Calculated properties

Ga₂SiTe (I-42d) was studied in the study of doping limits (r2SCAN, against HSE06's band edges), where its CBM energy minus n-type Fermi-level pinning energy equals 0.49 eV and its p-type doping limit relative to the valence band maximum equals 0.06 eV.
Within r2SCAN meta-GGA, Sc₄Ga₃Si (Pmm2) is found to have a formation energy per atom of -0.73 eV/atom.
Within RPBE, the ordered W₀.₅Mo₀.₅Si₂ (110) surface (P4/mmm) is found to have an Ead of N using RPBE of -0.98 eV.
indium orthovanadate (I4₁/amd) was studied in r2SCAN meta-GGA, where its ρ equals 5.20 g cm⁻³, its ΔE vs. competing phases equals 61 meV per atom and its cohesive energy Ec equals 5.29 eV/atom. As measured, InVO4 (phase not stated) has a density of 4.61 g/cm³ (crystalline phase).
Within HSE06 hybrid DFT, lithium calcium germanate (I-42m) is found to have a formation energy per atom of -2.32 eV/atom.
LiLaTiO₄ (P4/nmm) was studied in HSE06 hybrid DFT, where its net magnetic moment μ equals 0.00 μB per atom.
antiperovskite Er₃InN was studied in r2SCAN meta-GGA, where its ρ equals 9.89 g cm⁻³ and its total density of states (TDOS) at EF equals 0.36 per eV per atom.
Within r2SCAN meta-GGA, the ZrNi₃Si₂ (11-3) surface (C2/m) is found to have an adsorption energy of the undissociated H₂S molecule with the r²SCAN meta-GGA of -0.97 eV.
Within r2SCAN meta-GGA, B₂AsP (I-42d) is found to have a ρ of 4.19 g cm⁻³, a ΔE vs. competing phases of 17 meV per atom and a cohesive energy Ec of 4.95 eV/atom.
the LiNbO3-type zinc tin trioxide (01-15) surface was studied in r2SCAN meta-GGA (remark: may be polar), where its E_surf equals 1.65 J/m^2.
Within r2SCAN meta-GGA, the (0001) surface of HfTaAlC (P63mc) is found to have an E_surf of 2.31 J/m^2.
ZrRuH₃ (Cmcm) was studied in r2SCAN+rVV10, where its bulk modulus equals 163 GPa.
Within r2SCAN meta-GGA, Ti₂Cu (I4/mmm) is found to have a shear modulus of 61 GPa and an elastic modulus (E) of 158 GPa.
Within the study of a defect (r2SCAN, against HSE06's band edges), an oxygen interstitial (Oᵢ) in Ga₄GeSb₂Se (I-42m) is found to have an E_form (mid-gap Fermi level, growth conditions favoring the defect) of 1.77 eV and a ΔEf of the interstitial (EF at mid-gap, μ of the pure element) of -1.75 eV.
Within DFT (PBEsol), interstitial F in MoPt3Si4 (Pnma) is found to have a binding energy Eb of one inserted F atom of -0.40 eV, an effective volume of one added fluorine atom of 13.4 Å^3 and a F-induced change in net cell magnetic moment (one atom added) of 0.00 Bohr magnetons.
Within r2SCAN+rVV10, Ag₁₆CuIn₁₅Te₂₄Se₈ (P1) is found to have a volume of 31.5 A^3/atom.
the Rb₂PtC₂ (10-10) surface (P-3m1) was studied in the study of adsorption in HSE06+D4 (starting from r2SCAN+rVV10's structures), where its E_ads of CO (HSE06+D4) equals -0.71 eV.
Within the study of adsorption in HSE06+D4 (starting from r2SCAN+rVV10's structures), the α-hafnium oxyphosphate (10-1) surface is found to have a H* adsorption energy ΔE_ads (hybrid DFT, HSE06+D4) of 1.85 eV.
Rh3SnB (P4/mbm) was studied in r2SCAN, quasi-harmonic to first order, where its direction-averaged linear expansion coefficient αL(300 K) computed with the r2SCAN functional equals 9.4 ×10⁻⁶ K⁻¹, its r²SCAN mean coefficient of linear thermal expansion (CLTE) between 300 and 1000 K equals 10.2 ×10⁻⁶ K⁻¹, its average Grüneisen parameter at 300 K (r2SCAN) equals 2.26 and its (∂P/∂T)_V at 300 K (r2SCAN) equals 5.95 MPa/K.
SrAg₆Si₂ (P4/mmm) was studied in r2SCAN meta-GGA, where its formation energy per atom equals -0.15 eV/atom.
Within r2SCAN meta-GGA, cobalt digermanide (Cmce) is found to have a bulk modulus of 145 GPa.
Within r2SCAN+rVV10, In₂CrTe₄ (P-3m1) is found to have a sliding barrier ΔE_slide of 1.70 meV/Å² and a sliding energy barrier (higher value if there are two interlayer gaps) of 1.70 meV/Å².
Within r2SCAN meta-GGA, Ba₂CaTeO₆ (Fm-3m) is found to have a shear modulus of 70 GPa and an elastic modulus (E) of 176 GPa.
Within r2SCAN+rVV10, the ZnGa₂GeN₄ (230) surface (Pmn2₁) is found to have an E_surf of 2.04 J/m^2.
CaLaPd4Si4 (P4/mmm) was studied in r2SCAN meta-GGA, where its net magnetic moment μ equals 0.00 μB per atom.
Within r2SCAN+rVV10, NaIn2PSe2 (I-4m2) is found to have a bulk modulus of 42 GPa.
Within r2SCAN meta-GGA, the (110) surface of CaGa2O4 (Pna21) is found to have an ionisation energy of 6.09 eV.
Within r2SCAN meta-GGA, CsSnSe₃ (P-1) is found to have a ρ of 4.46 g cm⁻³, a ΔE vs. competing phases of -19 meV per atom and a cohesive energy Ec of 3.12 eV/atom. Experimentally, it has a density of 4.762 g/cm³ (triclinic, single crystal, X-ray density).
the KSr₂BiF₈ (112) surface (I4/mmm) was studied in r2SCAN meta-GGA, where its ionisation energy equals 7.35 eV.
Within r2SCAN meta-GGA, the Lu₂CoAl₃ (11-22) surface (P6₃/mmc) is found to have an E_surf of 1.56 J/m^2.
Within r2SCAN0, BiMg₈Sc₁₅O₃₂ (R-3m) is found to have a volume of 12.0 A^3/atom.
Within r2SCAN+rVV10, RhTaO₄ (I4₁md) is found to have a net magnetic moment μ of 0.00 μB per atom.